First-principles data

crystal; case; theory; effective coordination number of Ce; average bond distance of Ce to its bonded neighbors [Å]; effective coordination number of Hf; average bond distance of Hf to its bonded neighbors [Å]; effective coordination number of Zr; average bond distance of Zr to its bonded neighbors [Å]
Ce-doped polar orthorhombic Hf0.5Zr0.5O2 (Pca2₁) with Ce on 6.25% of cation sites; (111) growth plane, +1% biaxial strain, disorder represented by a single quasi-random Hf15Zr15Ce2O64 supercell; r²SCAN+rVV10; 6.7; 2.269; 6.7; 2.142; 6.7; 2.153